First-principles data

tetragonal WPd4Pt4 (I4/mmm); r2SCAN; electron occupation of the 5d subshell per tungsten atom: 4.6; centre of gravity of the occupied W 5d states with respect to the Fermi energy: -3.99 eV; electron occupation of the 4d subshell per palladium atom: 9.2; centre of gravity of the occupied Pd 4d states with respect to the Fermi energy: -2.98 eV; electron occupation of the 5d subshell per platinum atom: 8.9; centre of gravity of the occupied Pt 5d states with respect to the Fermi energy: -3.57 eV
Mn5Sn7 (I4mm); r2SCAN; electron occupation of the 3d subshell per manganese atom: 5.7; centre of gravity of the occupied Mn 3d states with respect to the Fermi energy: -3.07 eV; electron occupation of the 5s subshell per tin atom: 1.6; centre of gravity of the occupied Sn 5s states with respect to the Fermi energy: -7.44 eV; electron occupation of the 5p subshell per tin atom: 2.8; centre of gravity of the occupied Sn 5p states with respect to the Fermi energy: -3.32 eV
tetragonal Y2Pd5Ga (I4mm); r2SCAN; electron occupation of the 4p subshell per gallium atom: 2.2; centre of gravity of the occupied Ga 4p states with respect to the Fermi energy: -3.10 eV
tetragonal RbLiZnS2 (I-4m2); r2SCAN; electron occupation of the 4p subshell per rubidium atom: 6.0; VBM-referenced center of mass of the occupied Rb 4p partial DOS: -10.23 eV; electron occupation of the 3d subshell per zinc atom: 10; VBM-referenced center of mass of the occupied Zn 3d partial DOS: -5.86 eV; electron occupation of the 3p subshell per sulfur atom: 5.3; VBM-referenced center of mass of the occupied S 3p partial DOS: -1.51 eV
tetragonal Co3Pt (I4/mmm); r2SCAN; electron occupation of the 3d subshell per cobalt atom: 7.7; centre of gravity of the occupied Co 3d states with respect to the Fermi energy: -2.86 eV; electron occupation of the 5d subshell per platinum atom: 9.1; centre of gravity of the occupied Pt 5d states with respect to the Fermi energy: -4.13 eV
rhombohedral Bi2Ge2Te5 (R3m); r2SCAN+rVV10; electron occupation of the 5s subshell per tellurium atom: 1.8; VBM-referenced center of mass of the occupied Te 5s partial DOS: -11.46 eV; electron occupation of the 5p subshell per tellurium atom: 4.2; VBM-referenced center of mass of the occupied Te 5p partial DOS: -3.00 eV
MnH2Br4 (P-1); r2SCAN+U+rVV10; electron occupation of the 3d subshell per manganese atom: 5.2; VBM-referenced center of mass of the occupied Mn 3d partial DOS: -3.45 eV; electron occupation of the 1s subshell per hydrogen atom: 0.5; VBM-referenced center of mass of the occupied H 1s partial DOS: -5.83 eV; electron occupation of the 4p subshell per bromine atom: 5.4; VBM-referenced center of mass of the occupied Br 4p partial DOS: -2.38 eV
orthorhombic FeRh2IrO8 (Cmmm); r2SCAN+U; electron occupation of the 3d subshell per iron atom: 5.6; centre of gravity of the occupied Fe 3d states with respect to the Fermi energy: -6.30 eV; electron occupation of the 4d subshell per rhodium atom: 7.0; centre of gravity of the occupied Rh 4d states with respect to the Fermi energy: -3.47 eV; electron occupation of the 5d subshell per iridium atom: 6.4; centre of gravity of the occupied Ir 5d states with respect to the Fermi energy: -4.28 eV
Ni4Co2PdSe12 (C2/m); r2SCAN+rVV10; electron occupation of the 4p subshell per selenium atom: 4.3; centre of gravity of the occupied Se 4p states with respect to the Fermi energy: -3.63 eV
Sc9HfIn2 (P4/mmm); r2SCAN; electron occupation of the 5p subshell per indium atom: 2.9; centre of gravity of the occupied In 5p states with respect to the Fermi energy: -1.89 eV
RbUO2(NO3)3 (R-3c); r2SCAN; electron occupation of the 2p subshell per nitrogen atom: 1.8; VBM-referenced center of mass of the occupied N 2p partial DOS: -7.22 eV; electron occupation of the 2p subshell per oxygen atom: 4.4; VBM-referenced center of mass of the occupied O 2p partial DOS: -2.45 eV
RhZn3Ga (P213); r2SCAN; electron occupation of the 4d subshell per rhodium atom: 8.7; centre of gravity of the occupied Rh 4d states with respect to the Fermi energy: -2.87 eV; electron occupation of the 3d subshell per zinc atom: 10; centre of gravity of the occupied Zn 3d states with respect to the Fermi energy: -7.77 eV; electron occupation of the 4s subshell per gallium atom: 1.3; centre of gravity of the occupied Ga 4s states with respect to the Fermi energy: -7.67 eV
trigonal YScCSe (P-3m1); r2SCAN; electron occupation of the 4d subshell per yttrium atom: 1.9; electron occupation of the 3d subshell per scandium atom: 1.7; electron occupation of the 2p subshell per carbon atom: 3.5; centre of gravity of the occupied C 2p states with respect to the Fermi energy: -1.52 eV; electron occupation of the 4p subshell per selenium atom: 4.7; centre of gravity of the occupied Se 4p states with respect to the Fermi energy: -3.41 eV
La8NiGa2 (C2/m); r2SCAN; electron occupation of the 5d subshell per lanthanum atom: 2.3; centre of gravity of the occupied La 5d states with respect to the Fermi energy: -1.32 eV; electron occupation of the 4f subshell per lanthanum atom: 0.1; centre of gravity of the occupied La 4f states with respect to the Fermi energy: -0.97 eV; electron occupation of the 3d subshell per nickel atom: 8.8; centre of gravity of the occupied Ni 3d states with respect to the Fermi energy: -1.94 eV
RbMnBr2F (P4/mmm); r2SCAN+U+rVV10; electron occupation of the 4p subshell per rubidium atom: 6.0; VBM-referenced center of mass of the occupied Rb 4p partial DOS: -9.10 eV; electron occupation of the 3d subshell per manganese atom: 5.2; VBM-referenced center of mass of the occupied Mn 3d partial DOS: -2.28 eV; electron occupation of the 4p subshell per bromine atom: 5.7; VBM-referenced center of mass of the occupied Br 4p partial DOS: -1.36 eV
monoclinic La2NpO6 (C2/m); r2SCAN+U; electron occupation of the 5f subshell per neptunium atom: 3.5; VBM-referenced center of mass of the occupied Np 5f partial DOS: -2.25 eV; electron occupation of the 2p subshell per oxygen atom: 4.6; VBM-referenced center of mass of the occupied O 2p partial DOS: -2.50 eV
trigonal Y3NS2 (P-3m1); r2SCAN; electron occupation of the 4d subshell per yttrium atom: 1.8; centre of gravity of the occupied Y 4d states with respect to the Fermi energy: -3.63 eV; electron occupation of the 2p subshell per nitrogen atom: 4.2; centre of gravity of the occupied N 2p states with respect to the Fermi energy: -3.77 eV; electron occupation of the 3p subshell per sulfur atom: 4.6; centre of gravity of the occupied S 3p states with respect to the Fermi energy: -5.39 eV
rhombohedral Sc3Rh4Ga (R-3m); r2SCAN; electron occupation of the 4p subshell per gallium atom: 2.3; centre of gravity of the occupied Ga 4p states with respect to the Fermi energy: -3.64 eV
cubic CuAlCr4Te8 (F-43m); r2SCAN+rVV10; electron occupation of the 3d subshell per copper atom: 9.8; VBM-referenced center of mass of the occupied Cu 3d partial DOS: -2.44 eV; electron occupation of the 3p subshell per aluminum atom: 1.8; electron occupation of the 3d subshell per chromium atom: 4.8; VBM-referenced center of mass of the occupied Cr 3d partial DOS: -2.43 eV; electron occupation of the 5s subshell per tellurium atom: 1.7
triclinic Cs(C2HO4)(C2H2O4)·2H2O (P-1); r2SCAN+rVV10; electron occupation of the 5p subshell per cesium atom: 6.0; VBM-referenced center of mass of the occupied Cs 5p partial DOS: -5.36 eV; electron occupation of the 1s subshell per hydrogen atom: 0.4; VBM-referenced center of mass of the occupied H 1s partial DOS: -7.45 eV; electron occupation of the 2p subshell per carbon atom: 1.9; VBM-referenced center of mass of the occupied C 2p partial DOS: -6.36 eV
hexagonal ScRuSb (P-62m); r2SCAN; electron occupation of the 3d subshell per scandium atom: 1.9; centre of gravity of the occupied Sc 3d states with respect to the Fermi energy: -2.30 eV; electron occupation of the 4d subshell per ruthenium atom: 7.6; centre of gravity of the occupied Ru 4d states with respect to the Fermi energy: -2.16 eV; electron occupation of the 5s subshell per antimony atom: 1.4; centre of gravity of the occupied Sb 5s states with respect to the Fermi energy: -10.52 eV
monoclinic ZrW2O8 (C2/m); r2SCAN+rVV10; electron occupation of the 4d subshell per zirconium atom: 1.6; VBM-referenced center of mass of the occupied Zr 4d partial DOS: -3.28 eV; electron occupation of the 5d subshell per tungsten atom: 3.1; VBM-referenced center of mass of the occupied W 5d partial DOS: -3.79 eV; electron occupation of the 2p subshell per oxygen atom: 4.8; VBM-referenced center of mass of the occupied O 2p partial DOS: -2.14 eV
orthorhombic KCuPaSe3 (Cmcm); r2SCAN+rVV10; electron occupation of the 3p subshell per potassium atom: 6.0; VBM-referenced center of mass of the occupied K 3p partial DOS: -14.72 eV; electron occupation of the 3d subshell per copper atom: 9.7; VBM-referenced center of mass of the occupied Cu 3d partial DOS: -2.80 eV; electron occupation of the 6d subshell per protactinium atom: 2.5; electron occupation of the 5f subshell per protactinium atom: 1.9
orthorhombic Sc5As2S (Pnma); r2SCAN; electron occupation of the 3p subshell per sulfur atom: 4.6; centre of gravity of the occupied S 3p states with respect to the Fermi energy: -5.81 eV
Fe4NiIr7 (P-3m1); r2SCAN; electron occupation of the 3d subshell per iron atom: 6.6; centre of gravity of the occupied Fe 3d states with respect to the Fermi energy: -3.18 eV; electron occupation of the 3d subshell per nickel atom: 8.7; centre of gravity of the occupied Ni 3d states with respect to the Fermi energy: -2.15 eV; electron occupation of the 5d subshell per iridium atom: 8.0; centre of gravity of the occupied Ir 5d states with respect to the Fermi energy: -3.62 eV
Ni(VO)2(PO4)2 (P21/c); r2SCAN+U; electron occupation of the 2p subshell per oxygen atom: 5.0; VBM-referenced center of mass of the occupied O 2p partial DOS: -4.21 eV
monoclinic RbH2PO4 (P2_1/m); r2SCAN; electron occupation of the 4p subshell per rubidium atom: 6.0; VBM-referenced center of mass of the occupied Rb 4p partial DOS: -8.31 eV; electron occupation of the 1s subshell per hydrogen atom: 0.4; VBM-referenced center of mass of the occupied H 1s partial DOS: -7.77 eV; electron occupation of the 3p subshell per phosphorus atom: 1.1; VBM-referenced center of mass of the occupied P 3p partial DOS: -5.06 eV
tetragonal LaRu2As2 (P4/nmm); r2SCAN; electron occupation of the 5d subshell per lanthanum atom: 2.1; centre of gravity of the occupied La 5d states with respect to the Fermi energy: -2.66 eV; electron occupation of the 4f subshell per lanthanum atom: 0.2; centre of gravity of the occupied La 4f states with respect to the Fermi energy: -1.70 eV; electron occupation of the 4d subshell per ruthenium atom: 7.4; centre of gravity of the occupied Ru 4d states with respect to the Fermi energy: -2.29 eV
monoclinic La3Tc2O10 (C2/m); r2SCAN; electron occupation of the 2p subshell per oxygen atom: 4.7; VBM-referenced center of mass of the occupied O 2p partial DOS: -3.46 eV
orthorhombic Li5URh6 (Cmmm); r2SCAN; electron occupation of the 6d subshell per uranium atom: 3.3; centre of gravity of the occupied U 6d states with respect to the Fermi energy: -3.55 eV; electron occupation of the 5f subshell per uranium atom: 2.9; centre of gravity of the occupied U 5f states with respect to the Fermi energy: -2.21 eV; electron occupation of the 4d subshell per rhodium atom: 8.4; centre of gravity of the occupied Rh 4d states with respect to the Fermi energy: -2.28 eV
tetragonal YFe4As2 (P4_2/mnm); r2SCAN; electron occupation of the 4p subshell per arsenic atom: 4.0; centre of gravity of the occupied As 4p states with respect to the Fermi energy: -4.56 eV
CdS (Pmmn); r2SCAN+rVV10; electron occupation of the 4d subshell per cadmium atom: 10; VBM-referenced center of mass of the occupied Cd 4d partial DOS: -7.59 eV; electron occupation of the 3p subshell per sulfur atom: 5.2; VBM-referenced center of mass of the occupied S 3p partial DOS: -1.92 eV